Computed values

## O vacancy in the interface region of SiO2 on Si(001), model 3, 2.0 Å into the amorphous SiO2 from interface 1, total charge +1, reaction: among the atoms of Si-H-Si, a step that breaks Si-H and forms Si-Si and O-H
DFT-HSE06 results
remark: one path at one site in one model; a more direct path may be much lower; not checked against measurements
ΔE‡ (forward): 2.72 eV

## triclinic ordered GeSe0.25S0.75 [P-1], Ru in an interstitial position, ordered alloy, under the most favorable growth conditions for the defect, Δμ_Ru = -1.02 eV relative to the elemental phase
r²SCAN+rVV10 with HSE06 band edges results
remark: a lower state may be missing; an unsure finite-size correction; not checked against measurements
ΔEf(q = +4) with the Fermi energy at the VBM: 1.51 eV

## first intermediate in the aqueous cleavage of the Si-O bond of Si(CH3)F2-OSiH3 (a cluster model of a low-k organosilicate) by HF2⁻, 3 further explicit waters, etchant at 1 mol/L, associative path; at this point: adduct
ωB97M-V/SMD//B3LYP-D4 results
Si(central)–O(leaving) Wiberg index: 0.66
intrinsic atomic orbital partial charge on the central silicon atom: 1.90 e
intrinsic atomic orbital (IAO) charge of the departing oxygen: -1.00 e

## gaseous AlEt2Cl, name: chlorodiethylaluminium
G0W0@ωB97X-D3(BJ)//ωB97X-D3(BJ) results
vertical ionization energy from occupied level 1 (counted from the HOMO, degenerate levels as one): 9.8 eV